Simulation summary

1. Ga₂SiS (P4̄m2, #115): HSE06 calculated minimum vertical gap between the valence and conduction bands 1.07 eV, calculated Eg^SOC 1.00 eV, calculated density 3.79 g cm⁻³, formation energy with respect to competing phases 85 meV/atom
2. alpha-MnMoO4-type chromium(III) vanadate (C2/m, #12): HSE06 calculated minimum vertical gap between the valence and conduction bands 3.86 eV, calculated density 3.95 g cm⁻³, formation energy with respect to competing phases 22 meV/atom
3. strontium polonide (SrPo) (Fm3̄m, #225): HSE06 calculated minimum vertical gap between the valence and conduction bands 2.33 eV, calculated Eg^SOC 1.43 eV
4. KDyZnSe₃ (Cmcm, #63): HSE06 (remark: 4f levels left out) calculated minimum vertical gap between the valence and conduction bands 3.05 eV, calculated Eg^SOC 2.87 eV
5. zinc-blende CdTe (F-43m), no spin: r2SCAN+rVV10 calculated minimum vertical gap between the valence and conduction bands 1.18 eV; vs observed: CdTe (F-43m): band gap 1.49 eV (300 K)
6. zinc fluorogermanate (ZnGeF₆) (R3̄, #148): HSE06 calculated minimum vertical gap between the valence and conduction bands 7.31 eV
7. Ti₃SnO₈ (P2/m, #10): HSE06 calculated minimum vertical gap between the valence and conduction bands 3.44 eV
8. ordered MgTe₀.₇₅S₀.₂₅ (I4̄2m, #121): HSE06 calculated minimum vertical gap between the valence and conduction bands 3.07 eV